* tetragonal MgCr2Pt9 (P4/mmm): r²SCAN total DOS at the Fermi energy calculated with SOC 0.98 per eV per atom, cohesive energy including spin-orbit coupling 5.00 eV/atom
* orthorhombic Ru2SnP (Pmmn): r²SCAN total DOS at the Fermi energy calculated with SOC 0.51 per eV per atom
* orthorhombic Zr2Ni5Ir (Pbam): r²SCAN total DOS at the Fermi energy calculated with SOC 0.50 per eV per atom, cohesive energy including spin-orbit coupling 5.53 eV/atom
* tetragonal Sr2CuAg3Sn4 (P-4m2): r²SCAN total DOS at the Fermi energy calculated with SOC 0.39 per eV per atom
* tetragonal Li4LaBi2 (P42/mnm): r²SCAN total DOS at the Fermi energy calculated with SOC 0.28 per eV per atom
* K6Hg2O (Fm-3m): r²SCAN total DOS at the Fermi energy calculated with SOC 0.43 per eV per atom
* monoclinic HfPd2Au2 (C2/m): r²SCAN total DOS at the Fermi energy calculated with SOC 0.44 per eV per atom
* YOsRhSi2 (I-4m2): r²SCAN total DOS at the Fermi energy calculated with SOC 0.31 per eV per atom, cohesive energy including spin-orbit coupling 6.29 eV/atom
* tetragonal Sc2MgAg2Au2In (P-4m2): r²SCAN total DOS at the Fermi energy calculated with SOC 0.46 per eV per atom
* hexagonal Ti4AuSiC2 (P-6m2): r²SCAN total DOS at the Fermi energy calculated with SOC 0.56 per eV per atom
* cubic TiRhPtZn (F-43m): r²SCAN total DOS at the Fermi energy calculated with SOC 0.80 per eV per atom, cohesive energy including spin-orbit coupling 4.94 eV/atom
* CaPt3Si2 (C2/m): r²SCAN total DOS at the Fermi energy calculated with SOC 0.31 per eV per atom, cohesive energy including spin-orbit coupling 5.39 eV/atom